Computed values

[HSE06] monoclinic hafnium oxide [P21/c, No. 14], N_O-S_O, charge 0, spin 1/2, on the O site with 4 Hf at a mean 2.20 Å and the O site with 3 Hf at a mean 2.08 Å, about C1 symmetry, nucleus: Hf with 6 O at 2.04 to 2.27 Å and 1 S at 2.43 Å, 4.15 Å from the atom with the most spin (remark: this charge is never the stable one): atomic spin population (Voronoi partitioning) = 0.011 electrons, p-orbital spin population in the atom's PAW sphere = 0.001 electrons, d-projected spin magnetization within the atom's PAW sphere = 0.005 electrons